According to r²SCAN, crystalline HfZr on amorphous ZrO2 with 7 O/nm² between them (remark: a learned potential made the glass; this method failed its lab check) has an effective work function (EWF) of 3.488 eV. According to r²SCAN, PtTi on amorphous SiO2 (remark: a learned potential made the glass) has an effective work function (EWF) of 4.012 eV and a work function Φ of the detached electrode of 3.698 eV. At the r²SCAN level, crystalline WZrC2 on amorphous Al2O3 with 7 O/nm² between them (remark: a learned potential made the glass; this method failed its lab check) shows an effective work function (EWF) of 4.358 eV. According to r²SCAN, a crystalline MoTiC2 electrode on a-HfO2, with 7 O/nm² at the interface (remark: a learned potential made the glass; this method failed its lab check) has an effective work function (EWF) of 4.366 eV. According to r²SCAN, crystalline Cr3Au on amorphous ZrO2 (remark: a learned potential made the glass; this method failed its lab check) has an effective work function (EWF) of 4.027 eV. At the r²SCAN level, a TiZn electrode on a-Al2O3 (remark: a learned potential made the glass; this method failed a lab check: effective work function on HfO₂) shows an effective work function (EWF) of 3.790 eV. At the r²SCAN level, a BaZr electrode on a-HfO2 (remark: a learned potential made the glass; this method failed a lab check: effective work function on HfO₂) shows an effective work function (EWF) of 3.285 eV. According to r²SCAN, Zr3Ni on amorphous ZrO2 (remark: a learned potential made the glass; this method failed a lab check: effective work function on HfO₂) has an effective work function (EWF) of 3.675 eV. At the r²SCAN level, a BiCd electrode on a-Al2O3 (remark: a learned potential made the glass; this method failed a lab check: effective work function on HfO₂) shows an effective work function (EWF) of 4.090 eV. At the r²SCAN level, a crystalline W3YN4 electrode on a-HfSiO4, with 2 O/nm² at the interface (remark: a learned potential made the glass; this method failed its lab check) shows an effective work function (EWF) of 5.195 eV. According to r²SCAN, a BeSi3 electrode on a-HfO2 (remark: a learned potential made the glass; this method failed a lab check: effective work function on HfO₂) has an effective work function (EWF) of 3.586 eV. According to r²SCAN, a largely disordered Mg3Nb electrode on a-HfO2, with 4.5 O/nm² at the interface (remark: a learned potential made the glass; this method failed its lab check) has an effective work function (EWF) of 3.476 eV. According to r²SCAN, a crystalline Ni electrode on a-HfO2, with 2 O/nm² at the interface (remark: a learned potential made the glass; this method failed its lab check) has an effective work function (EWF) of 5.060 eV. According to r²SCAN, a Pd3Mn electrode on a-Al2O3 (remark: a learned potential made the glass; this method failed a lab check: effective work function on HfO₂) has an effective work function (EWF) of 4.862 eV. At the r²SCAN level, PtZn on amorphous ZrO2 (remark: a learned potential made the glass; this method failed a lab check: effective work function on HfO₂) shows an effective work function (EWF) of 4.380 eV. At the r²SCAN level, a crystalline CuRu electrode on a-ZrO2, with 4.5 O/nm² at the interface (remark: a learned potential made the glass; this method failed its lab check) shows an effective work function (EWF) of 5.026 eV. According to r²SCAN, a crystalline Hf3Cd electrode on a-Al2O3, with 4.5 O/nm² at the interface (remark: a learned potential made the glass; this method failed its lab check) has an effective work function (EWF) of 3.853 eV. At the r²SCAN level, an Al3Au electrode on a-HfO2 (remark: a learned potential made the glass; this method failed a lab check: effective work function on HfO₂) shows an effective work function (EWF) of 3.369 eV. According to r²SCAN, a largely disordered BaNi electrode on a-ZrO2 (remark: a learned potential made the glass; this method failed its lab check) has an effective work function (EWF) of 3.520 eV. At the r²SCAN level, a crystalline AlW electrode on a-ZrO2, with 2 O/nm² at the interface (remark: a learned potential made the glass; this method failed its lab check) shows an effective work function (EWF) of 3.810 eV. According to r²SCAN, crystalline W3Mo on amorphous Al2O3 with 2 O/nm² between them (remark: a learned potential made the glass; this method failed its lab check) has an effective work function (EWF) of 4.410 eV. According to r²SCAN, a Ti3Ta electrode on a-ZrO2 (remark: a learned potential made the glass; this method failed a lab check: effective work function on HfO₂) has an effective work function (EWF) of 3.768 eV. According to r²SCAN, crystalline NbC on amorphous ZrO2 with 2 O/nm² between them (remark: a learned potential made the glass; this method failed its lab check) has an effective work function (EWF) of 4.720 eV. According to r²SCAN, PdSb on amorphous HfO2 (remark: a learned potential made the glass; this method failed a lab check: effective work function on HfO₂) has an effective work function (EWF) of 4.733 eV.